When an In atom (bonded to 5 O; to 6 O without the defect; 2.64 Å from the defect) at an O vacancy (charge 0; the missing O was bonded to 3 In and 1 Zn; nearest metals Zn at 1.7 Å, In at 1.8 Å, In at 2.6 Å, In at 3.1 Å and In at 3.3 Å) in amorphous phase of InGaZnO$_{4}$ (3 K/ps quench) is calculated with LAK on r2SCAN geometries (remark: such values missed their lab check, which had only other elements; a learned potential made the glass), the indium-115 quadrupolar coupling C_Q is -108 MHz.